With r2SCAN, we obtain for Co4Mo2NbHfSi4 (space group Pm) (remark: doubtful: it includes the strain energy of another functional's geometry) a mixing enthalpy with respect to Pmn21 NbMoCo2Si2 and Pmn21 HfMoCo2Si2 of -1.443 meV/atom.